Crystal, Case, Functional, Result
product complex of the gas-phase ligand exchange Ir(acac)(cod) + AlCl3 → Ir(cod)Cl + Al(acac)Cl2, "singlet; acac: acetylacetonate, cod: 1,5-cyclooctadiene", ωB97X-D3(BJ), separation of the aluminum and oxygen atoms between which the reaction forms a bond 1.85 Å; aluminum-oxygen bond order from Mayer analysis for the bond that the reaction forms 1.47
transition state for the gas-phase ligand-exchange reaction Si(CH3)2(OCH3)2 + Al(CH3)3 → Si(CH3)3(OCH3) + Al(CH3O)(CH3)2, singlet PES, ωB97X-D3(BJ), d(Al–O) of the forming bond 1.81 Å; Mayer bond index for the forming Al-O bond 0.65